DFT results

* a Ge dangling bond (backed by three Ge) near the interface of GeO2 on Ge(001), 1.5 Å into the Ge from interface 2, total charge 0, reaction: Ge• + H2O → Ge-OH + H: LC-ωPBE + transition-state theory with a kT/h prefactor (remark: one path at one site in one model; more than one step, with one saddle converged; not checked against measurements) log10(kf/s⁻¹) with zero-point energy correction at 125 °C -2.5, log10(kf/s⁻¹) with zero-point energy correction at 400 °C 4.0
* O vacancy near the interface of SiO2 on both polar faces of 4H-SiC, 2.6 Å into the amorphous SiO2 from interface 2, the C face, (000-1), of 4H-SiC against SiO2, total charge 0, reaction: Si-Si + H2 → Si-H + H-Si: HSE06 + transition-state theory with a kT/h prefactor (remark: one path at one site in one model; not checked against measurements) log10(kf/s⁻¹) with zero-point energy correction at 125 °C -13.4, log10(kf/s⁻¹) with zero-point energy correction at 400 °C -2.4, log10(k_reverse [s⁻¹]) at 125 °C, incl. ZPE -29.6, log10(k_reverse [s⁻¹]) at 400 °C, incl. ZPE -12.0
* O vacancy near the interface of a SiO2 layer on the polar faces of GaN, 6.1 Å into the amorphous SiO2 from interface 1, the Ga face, (0001), of GaN against SiO2, total charge 0, reaction: Si-Si + HF → Si-F + H-Si: r²SCAN+rVV10 + transition-state theory with a kT/h prefactor (remark: one path at one site in one model; may include a change elsewhere in the stack; not checked against measurements) log10(kf/s⁻¹) with zero-point energy correction at 125 °C 0.9, log10(kf/s⁻¹) with zero-point energy correction at 400 °C 6.0, log10(k_reverse [s⁻¹]) at 125 °C, incl. ZPE -35.8, log10(k_reverse [s⁻¹]) at 400 °C, incl. ZPE -15.7
* trivalent Si center back-bonded to two Si atoms and one O atom near the interface of Si(001)/SiO2/Al2O3, 0.5 Å into the Si from interface 1, the upper (001) face of Si against SiO2, total charge 0, reaction: Si• + H2 → Si-H + H: HISS + transition-state theory with a kT/h prefactor (remark: one path at one site in one model; the released atom ends up bonded, not free; the same calculation in HSE06 missed its lab check) log10(kf/s⁻¹) with zero-point energy correction at 125 °C 3.8, log10(kf/s⁻¹) with zero-point energy correction at 400 °C 7.8, log10(k_reverse [s⁻¹]) at 125 °C, incl. ZPE 5.5, log10(k_reverse [s⁻¹]) at 400 °C, incl. ZPE 8.8